fluorinated (-111) surface of monoclinic HfO2 with 18.3 F atoms per nm², C atom (bonded to 3 H and N; one of 2 alike) of intact adsorbed HNMe2, coverage 0.76 per nm²
functional: r2SCAN+rVV10
remark: the surface is metastable, as it has a lower form; a bond of the surface opens
min. C-H bond distance: 1.08 angstrom
longest C-H bond distance: 1.09 angstrom
C-N bond distance: 1.49 angstrom
z − z(top heavy atom of the adsorbate-free surface): 1.0 angstrom

hydroxylated α-quartz SiO2(10-10) with 7.6 vicinal silanol groups per nm², C atom (bonded to 3 H and Al; C-Al 1.96 Å) of intact adsorbed AlMe2Cl, coverage 0.76 per nm²
functional: r2SCAN+rVV10
min. C-H bond distance: 1.09 angstrom
longest C-H bond distance: 1.10 angstrom
z − z(top heavy atom of the adsorbate-free surface): 1.9 angstrom

hydroxylated α-Al2O3(0001) termination with 15.3 μ-OH/nm², C atom (bonded to 3 H and N; one of 3 alike) of intact adsorbed AlH3(NMe3), coverage 0.73 per nm²
functional: r2SCAN+rVV10
min. C-H bond distance: 1.09 angstrom
longest C-H bond distance: 1.10 angstrom
C-N bond distance: 1.47 angstrom
z − z(top heavy atom of the adsorbate-free surface): 4.8 angstrom

Ru(0001) with 1 ML of H in fcc sites, C atom (in a molecule with no bond to the surface; bonded to 3 H and C; one of 3 alike) of intact adsorbed GaEt3, coverage 0.99 per nm²
functional: r2SCAN+rVV10
min. C-H bond distance: 1.09 angstrom
longest C-H bond distance: 1.10 angstrom
bond distance R(C–C): 1.53 angstrom
z − z(top heavy atom of the adsorbate-free surface): 3.9 angstrom

(0001)-oriented β-Si3N4 with surface concentrations of 6.0 × 10¹⁴ NH2/cm² and 6.0 × 10¹⁴ NH/cm², C atom (in a molecule with no bond to the surface; bonded to 2 H, N and C; one of 4 alike) of intact adsorbed SiH2(NEt2)2, coverage 0.67 per nm²
functional: r2SCAN+rVV10
min. C-H bond distance: 1.09 angstrom
longest C-H bond distance: 1.10 angstrom
C-N bond distance: 1.46 angstrom
bond distance R(C–C): 1.52 angstrom
z − z(top heavy atom of the adsorbate-free surface): 2.6 angstrom

AlN(10-10) fully covered with Al-NH2 and N-H groups (one NH2 per top Al, one H per top N), C atom (in C9H17N2Zr; bonded to 3 H and N; one of 4 alike) of the adsorbed product of the step N-H* + ZrCp(NMe2)3 → N-Zr(C5H5)(NMe2)2* + HNMe2, coverage 1.08 per nm²
functional: r2SCAN+rVV10
remark: the product may have lower forms
min. C-H bond distance: 1.09 angstrom
longest C-H bond distance: 1.10 angstrom
C-N bond distance: 1.45 angstrom
z − z(top heavy atom of the adsorbate-free surface): 3.9 angstrom

hydroxylated m-ZrO2(001) at a bridging OH coverage of 7.5 nm⁻², C atom (in C6H16HfN2; bonded to 3 H and C; C-C 1.52 Å) of the adsorbed product of the step O-H* + O-Hf(NEtMe)3* → (O)2Hf(NEtMe)2* + HNEtMe (earlier: Hf(NEtMe)4 binds at O-H and loses NEtMe as HNEtMe), coverage 0.93 per nm²
functional: r2SCAN+rVV10
remark: the product may have lower forms
min. C-H bond distance: 1.09 angstrom
longest C-H bond distance: 1.10 angstrom
z − z(top heavy atom of the adsorbate-free surface): 3.0 angstrom

pristine Pd(111), C atom (bonded to 3 H and Si; one of 3 alike) of intact adsorbed SiMe3(NMe2), coverage 0.95 per nm²
functional: r2SCAN+rVV10
min. C-H bond distance: 1.09 angstrom
longest C-H bond distance: 1.11 angstrom
C-Si bond distance: 1.86 angstrom
z − z(top heavy atom of the adsorbate-free surface): 2.9 angstrom

amorphous Ta2O5 bearing 4.7 OH groups per square nanometer, C atom (in C7H12HfNO; bonded to 3 H and N; one of 2 alike) of the adsorbed product of the step O-Hf(C5H5)(NMe2)2* + H2O → O-Hf(C5H5)(NMe2)(OH)* + HNMe2 (earlier: HfCp(NMe2)3 binds at O-H and loses NMe2 as HNMe2), coverage 0.79 per nm²
functional: r2SCAN+rVV10
remark: one small patch, and a learned potential made the glass; the surface is metastable, as it has a lower form; the product may have lower forms
min. C-H bond distance: 1.09 angstrom
longest C-H bond distance: 1.10 angstrom
C-N bond distance: 1.46 angstrom
z − z(top heavy atom of the adsorbate-free surface): 1.3 angstrom

bare NiSi(010), in the setting Pnma, whose b is the shortest axis, C atom (in CH3; bonded to 3 H, and to Si of the surface) of reacted Pt(MeCp)Me3 (split into C2H6Pt (on Ni and Si), C6H7 (on Ni and Si) and CH3 (on Si)), coverage 0.89 per nm²
functional: r2SCAN+rVV10
remark: the thin slab distorts; the surface is metastable, as it has a lower form; other products may be lower
min. C-H bond distance: 1.09 angstrom
longest C-H bond distance: 1.10 angstrom
C–Si bond length to the surface: 1.90 angstrom
z − z(top heavy atom of the adsorbate-free surface): 2.0 angstrom

Ir(111) slab with a p(2×2) array of O adatoms in threefold fcc positions (¼ monolayer), C atom (bonded to 3 H and N) of intact adsorbed HNEtMe, coverage 0.98 per nm²
functional: r2SCAN+rVV10
min. C-H bond distance: 1.08 angstrom
longest C-H bond distance: 1.09 angstrom
C-N bond distance: 1.48 angstrom
z − z(top heavy atom of the adsorbate-free surface): 1.8 angstrom

pristine Rh(111), C atom (bonded to 3 H and Si; one of 2 alike) of intact adsorbed SiMe2Cl2, coverage 1.01 per nm²
functional: r2SCAN+rVV10
remark: at best metastable, as a reacted form is lower
min. C-H bond distance: 1.09 angstrom
longest C-H bond distance: 1.10 angstrom
C-Si bond distance: 1.84 angstrom
z − z(top heavy atom of the adsorbate-free surface): 3.5 angstrom